Calculated properties

At the PBEsol level, tetragonal Hf2Cr3N5 (I4/mmm) (remark: not the ground state) shows a volume of 10.0 Å³/atom.
At the GLLB-SC level, monoclinic ordered Si2.5Ge0.5N4 (Pm) shows a theoretical smallest direct gap of 6.223 eV.
At the PBE level, wurtzite ZnSe (P63mc) (+2.4% biaxial strain in the (10-10) plane, other dimensions held) shows a lowest optical phonon at the zone centre (negative if imaginary) of 54.01 cm⁻¹.
According to PW91, orthorhombic Y2Sc3Ga2N7 (Imm2) (remark: doubtful: it includes the strain energy of another functional's geometry) has a formation energy of -1.27 eV/atom.
According to TPSS, hexagonal V4InC3 (P6_3/mmc) (remark: doubtful: it includes the strain energy of another functional's geometry) has a formation energy of -0.53 eV/atom.
At the PBE level, orthorhombic AuBiCr2O6 (Pmm2) shows a density of states within about 0.2 eV of the Fermi level of 0.319 states/eV per atom, a spin polarisation near the Fermi level of 100 % and a largest spin moment on one atom of 2.169 μB.
At the r²SCAN level, monoclinic NaFeSn2O6 (C2/c) (under biaxial strain of +0.8% in the (001) plane) (remark: not the ground state) shows a theoretical band gap of 1.55 eV.
According to PBEsol, AgCu3Pd2Sn2 (R3m) has a formation energy of -0.16 eV/atom.
According to GFN1-xTB (tight binding), trigonal ordered Ge0.75Si0.25 (P-3m1) (+0.8% [0001] uniaxial strain) has an energy relative to the unstrained cell of 0.538 meV/atom and a uniaxial stress, positive in tension of 0.912 GPa.
At the LDA level, ZrSn3Te8 (R-3m) shows a volume of 30.9 Å³/atom.
At the rSCAN level, monoclinic Ru5Cu2Al3 (P2/m) (at 20 GPa) shows a theoretical band gap of 0.00 eV.
According to AM05, Li2Cd5 (P4/mbm) (on the lattice of Li2Sn5) (remark: doubtful) has a density of states within about 0.4 eV of the Fermi level of 0.344 states/eV per atom.